HSE predicts that Cs2CoF6 (Fm-3m) has a calculated band gap of 2.14 eV.